With diffusion Monte Carlo on cohesion (with LDA's fixed nodes, against r²SCAN+rVV10), we obtain for RbSb2Se4 (P-1, no. 2) a cohesive energy correction ΔE_coh from diffusion quantum Monte Carlo of -0.12 eV/atom.
With diffusion Monte Carlo on cohesion (with LDA's fixed nodes, against r²SCAN), we obtain for rock-salt MgSe a cohesive energy correction ΔE_coh from diffusion quantum Monte Carlo of -0.02 eV/atom.